According to r2SCAN meta-GGA, Er₅Si₃/Si(111), with interfacial In has a specific interfacial energy of 0.49 J m-2.
According to r2SCAN meta-GGA, TiTe/4H-SiC(0001) has a specific interfacial energy of 1.50 J m-2.
At the r2SCAN meta-GGA level, HfSi₂/Si(001), with interfacial Ge shows a specific interfacial energy of 1.07 J m-2.
According to r2SCAN meta-GGA, YRh/Ge(001) has a specific interfacial energy of -0.30 J m-2.
According to r2SCAN meta-GGA, Ti₂N/AlN(0001) has a specific interfacial energy of 1.00 J m-2.
According to r2SCAN meta-GGA, TaAl₃/BP(110) has a specific interfacial energy of 1.90 J m-2.
At the r2SCAN meta-GGA level, PtAl₂/6H-SiC(0001̄) shows a specific interfacial energy of 1.99 J m-2.
According to r2SCAN meta-GGA, ErAu/Si(110) has a specific interfacial energy of 0.40 J m-2.
According to r2SCAN meta-GGA, MoSi₂/Si(111), with interfacial Te has a specific interfacial energy of 1.74 J m-2.
According to r2SCAN meta-GGA, Ru2Si on Si(110), with segregated Zr has a specific interfacial energy of -0.74 J m-2.
According to r2SCAN meta-GGA, LaPt2 on InP(001) has a specific interfacial energy of -0.06 J m-2.
According to r2SCAN meta-GGA, MoNi3 on Si(001) has a specific interfacial energy of -0.33 J m-2.